{"compound": "reaction C2H2* → 2 CH* on Al-terminated θ-CuAl2(001)", "method": "RPBE//rev-vdW-DF2", "remark": "the surface itself rearranges", "energy barrier for the surface reaction from the adsorbed initial state [eV]": 1.34, "Ea,app (from the gas-phase reactant) [eV]": -0.40}
{"compound": "surface reaction Ir(C2H5)(CO)3_ads → Ir(CO)3_ads + C2H5_ads over Ir(111)", "method": "r2SCAN+rVV10//rev-vdW-DF2", "remark": "the same calculation in rev-vdW-DF2 missed its lab check; a ligand is bound by another atom than usual; the barrier may be far too high, as the path may not begin at the reactant's lowest pose", "energy barrier for the surface reaction from the adsorbed initial state [eV]": 1.52}
{"compound": "reaction Ta((CH3)3CN)(N(CH3)2)* → Ta((CH3)3CN)* + N(CH3)2* on Si-terminated TaSi2(10-12)", "method": "optB88-vdW//rev-vdW-DF2", "remark": "the same calculation in rev-vdW-DF2 missed its lab check; the barrier may be too low, as DFT didn't follow the whole path", "energy barrier for the surface reaction from the adsorbed initial state [eV]": 1.22}
{"compound": "surface reaction Al(C2H5)3_ads → Al(C2H5)2_ads + C2H5_ads at the Al/Sc-terminated (111) surface of Al3Sc", "method": "optB88-vdW//rev-vdW-DF2", "remark": "the same calculation in rev-vdW-DF2 missed its lab check", "energy barrier for the surface reaction from the adsorbed initial state [eV]": 0.21, "Ea,app (from the gas-phase reactant) [eV]": -1.27}
{"compound": "surface reaction BHOH_ads → BH_ads + OH_ads over Mo(111)", "method": "RPBE//rev-vdW-DF2", "energy barrier for the surface reaction from the adsorbed initial state [eV]": 0.57}
{"compound": "reaction Ru(chd)* → Ru(cyclo[CH2CHCHCHCHCH])* + H* on Ru(0001)", "system": "chd: 1,3-cyclohexadiene", "method": "r2SCAN+rVV10//rev-vdW-DF2", "remark": "the same calculation in rev-vdW-DF2 missed its lab check; the barrier may be too low, as DFT didn't follow the whole path", "energy barrier for the surface reaction from the adsorbed initial state [eV]": 0.59}
{"compound": "scission of NH3* into NH2* and H* on the (100) face of the δ phase of Ni2Si terminated by Ni (axes b < a < c)", "method": "optB88-vdW//rev-vdW-DF2", "remark": "the same calculation in rev-vdW-DF2 missed its lab check", "energy barrier for the surface reaction from the adsorbed initial state [eV]": 1.50, "Ea,app (from the gas-phase reactant) [eV]": 0.29}
{"compound": "elementary step CH3C(CH2)CH3* + * → CH3C(CH2)CH2* + H* on tetragonal MoSi2(112) with Si termination", "method": "rev-vdW-DF2", "remark": "this method missed its lab check", "energy barrier for the surface reaction from the adsorbed initial state [eV]": 0.71, "Ea,app (from the gas-phase reactant) [eV]": -0.48}
{"compound": "AlHBr2* → AlHBr* + Br* on the Al-terminated Al3Ta(110) surface", "method": "r2SCAN+rVV10//rev-vdW-DF2", "remark": "the same calculation in rev-vdW-DF2 missed its lab check", "energy barrier for the surface reaction from the adsorbed initial state [eV]": 0.74, "Ea,app (from the gas-phase reactant) [eV]": -1.81}
{"compound": "*CH2CCHCCH decomposition to *CH2CCHC + *CH over the Ni/Si-terminated (010) facet of NiSi (lattice constants b < a < c)", "method": "optB88-vdW//rev-vdW-DF2", "remark": "the same calculation in rev-vdW-DF2 missed its lab check", "energy barrier for the surface reaction from the adsorbed initial state [eV]": 1.61, "Ea,app (from the gas-phase reactant) [eV]": -2.68}
{"compound": "surface reaction CHCC_ads → CH_ads + C2_ads over Cu(111)", "method": "RPBE//rev-vdW-DF2", "energy barrier for the surface reaction from the adsorbed initial state [eV]": 1.83}
{"compound": "the reaction Mo(NH)Cl* → MoNCl* + H* on Mo/N-terminated β-Mo2N(001)", "method": "RPBE//rev-vdW-DF2", "energy barrier for the surface reaction from the adsorbed initial state [eV]": 1.07}